When the oxygen interstitial (O_i) in the vicinity of the monolayer MoS2/a-SiO2 interface (7.8 Å from interface 2 on the a-SiO2 side, q = 0: 1 O + 1 Si neighbours, q = -2: 2 Si neighbours) is calculated with HSE06+D3(BJ) (remark: one site in one model; shallow levels aren't counted), the stable charge with the Fermi level at the VBM of monolayer MoS2 is 0.00 e and the stable charge with the Fermi level at the CBM of monolayer MoS2 is -2 e.